Calculated properties

As measured, LiTaO3 (R3c) has a bulk modulus of 126.36 GPa (trigonal, 298 K, adiabatic, Hill average of single-crystal elastic constants).
Q: What does MACE-MPA-0+D3(BJ) (machine-learned potential) give for ferroelectric LiTaO3 (space group R3c)?
A: The B0 is 128 GPa.

Q: What does SevenNet-l3i5 (machine-learned potential) give for tetragonal ordered Cd0.4Zn0.6Te (space group I-4m2)?
A: The B0 is 40 GPa.

Q: What does DFT-LDA give for cubic CsTlSnCl6 (space group F-43m)?
A: The B0 is 31 GPa.

Task: estimate the MACE-MPA-0 (machine-learned potential) result for monoclinic ReMo3Sb2S4 (space group Pm).
Answer: B0 80 GPa

Q: What does PET-OMat-S (machine-learned potential) give for orthorhombic W2TaMo (space group Ama2)?
A: The B0 is 246 GPa.

Q: What does PET-OMat-S+D3(BJ) (machine-learned potential) give for trigonal InGaSeTe (space group P3m1)?
A: The B0 is 28 GPa.

Task: estimate the PET-OMAD-S (machine-learned potential) result for trigonal TaNbC (space group P3m1).
Answer: B0 210 GPa

Task: estimate the PET-OMAD-S (machine-learned potential) result for tetragonal ordered PbTe0.5S0.5 (space group P4/mmm).
Answer: B0 47 GPa

Task: estimate the DFT (PBE) result for trigonal PbGeC2 (space group P3m1).
Answer: B0 116 GPa

In the lab, Pt (Fm-3m) shows a bulk modulus of 273 GPa (300 K, isothermal, Vinet equation-of-state fit to shock and static data).
Q: What does CHGNet 0.3.0 (machine-learned potential) give for face-centered cubic Pt?
A: The B0 is 237 GPa.

Q: What does DFT (PBEsol) give for trigonal WAlN2 (space group P3m1)?
A: The B0 is 255 GPa.

Q: What does DFT (PBE) give for CsScBr3 (space group Pm-3m)?
A: The B0 is 27 GPa.

Task: estimate the SevenNet-0 (machine-learned potential) result for trigonal In3PAsSb (space group P3m1).
Answer: B0 39 GPa

Q: What does DFT (PBEsol) give for rhombohedral BiAlO3?
A: The B0 is 140 GPa.

Task: estimate the GFN1-xTB (tight binding) result for rhombohedral Al5InP5As (space group R3).
Answer: B0 68 GPa

Q: What does PET-OMat-S (machine-learned potential) give for monoclinic Co3Al4 (space group Cm)?
A: The B0 is 117 GPa.

Task: estimate the MACE-MPA-0 (machine-learned potential) result for monoclinic Fe2CoNiB4 (space group Pm).
Answer: B0 257 GPa

Q: What does SevenNet-0 (machine-learned potential) give for TiTaNbAl9 (space group Cm)?
A: The B0 is 119 GPa.

Q: What does DFT (PBEsol) give for CaAl2SnO6 (space group R-3)?
A: The B0 is 121 GPa.

Task: estimate the DFT (PBEsol) result for monoclinic PtPdSe2S2 (space group P21/c).
Answer: B0 40 GPa

Task: estimate the PET-OMAD-S (machine-learned potential) result for rhombohedral In2GaAl2As5 (space group R3m).
Answer: B0 60 GPa

Task: estimate the MACE-MPA-0 (machine-learned potential) result for trigonal MgZn5O6 (space group P31m).
Answer: B0 129 GPa

Q: What does PET-OMat-S (machine-learned potential) give for tetragonal CoPtNi (space group I4mm)?
A: The B0 is 192 GPa.

Task: estimate the DFT (PBEsol) result for rhombohedral Sc2InAlN4 (space group R-3m).
Answer: B0 213 GPa

Task: estimate the GFN1-xTB (tight binding) result for cubic ordered Si0.625Ge0.375 (space group P-43m).
Answer: B0 79 GPa

Task: estimate the r2SCAN meta-GGA result for tetragonal ordered Zn0.5Cd0.5O (space group P4/mmm).
Answer: B0 165 GPa

Q: What does MACE-MPA-0 (machine-learned potential) give for monoclinic CdBiS2I (space group C2/m)?
A: The B0 is 26 GPa.

Q: What does PET-MAD-S 1.6+D3(BJ) (machine-learned potential) give for monoclinic As2SeS2 (space group Cm)?
A: The B0 is 23 GPa.

Q: What does SevenNet-0 (machine-learned potential) give for rhombohedral YGa3O6 (space group R3)?
A: The B0 is 162 GPa.

Q: What does r2SCAN meta-GGA give for cubic perovskite BaNbO3 (space group Pm-3m)?
A: The B0 is 185 GPa.

Q: What does PET-OMAD-S (machine-learned potential) give for tetragonal Mg2SnSiN4 (space group I-4)?
A: The B0 is 147 GPa.

Q: What does DFT-LDA give for hexagonal Ca3Ag3As2P (space group P-62m)?
A: The B0 is 80 GPa.